beta-Ga2O3 (C2/m, no. 12), Te_O, charge +1, spin 1/2, on the O site with 3 Ga at a mean 1.91 Å, about Cs symmetry, nucleus: O with 3 Ga at 1.85 to 1.94 Å, 3.26 Å from the atom with the most spin, mean of 2 alike; HSE (remark: this charge is never the stable one); atomic p spin population ρ_p (PAW sphere) 0.020 electrons
HfZrO4 (Pc, no. 7), Ga_Hf–Ti_Hf, polar orthorhombic phase, Hf and Zr in alternate (001) planes, charge 0, spin 1/2, about C1 symmetry, nucleus: O with 1 Ti at 1.85 Å and 1 Zr at 2.18 Å, with the most spin; HSE (remark: a lower, rearranged state exists); atomic p spin population ρ_p (PAW sphere) 0.440 electrons
AlN, Y_Al–Zn_Al, charge 0, spin 1/2, about Cs symmetry, nucleus: N with 4 Al at 1.89 to 1.90 Å, 2.99 Å from the atom with the most spin, mean of 2 alike; HSE; atomic p spin population ρ_p (PAW sphere) 0.015 electrons
monoclinic ZrO2 (P21/c, no. 14), C_O–Mg_Zr, charge -1, spin 1/2, on the O site with 3 Zr at a mean 2.09 Å, about C1 symmetry, nucleus: O with 4 Zr at 2.05 to 2.28 Å, 2.59 Å from the atom with the most spin; HSE (remark: this charge is never the stable one); atomic p spin population ρ_p (PAW sphere) 0.013 electrons
monoclinic HfO2 (P21/c), C on O's site next to Lu on Hf's site, charge 0, spin 1/2, on the O site with 3 Hf at a mean 2.08 Å, about C1 symmetry, nucleus: O with 3 Hf at 2.05 to 2.09 Å, 2.76 Å from the atom with the most spin; HSE; atomic p spin population ρ_p (PAW sphere) 0.021 electrons
α-Al2O3 (R-3c), Ge on Al's site next to La on Al's site, charge +2, spin 1/2, about C1 symmetry, nucleus: O with 4 Al at 1.86 to 1.98 Å, 2.57 Å from the atom with the most spin; HSE; atomic p spin population ρ_p (PAW sphere) 0.025 electrons
alpha-quartz SiO2 (P3221), Hg on Si's site, charge -1, spin 1/2, about C2 symmetry, nucleus: O with 2 Si at 1.60 to 1.63 Å, 4.66 Å from the atom with the most spin, mean of 2 alike; HSE; atomic p spin population ρ_p (PAW sphere) 0.009 electrons